Simulation summary

Task: estimate the LDA result for Li7NaB4O10 (P1).
Answer: electron effective mass 0.69 electron masses

Q: What does PBEsol give for a (110)-oriented surface of zinc-blende aluminum nitride (t_film = 4.7 Å)?
A: The electron affinity is 3.5 eV.
Measurements on AlN (phase not stated) find an electron affinity of 1.9 eV (clean surface, approximate).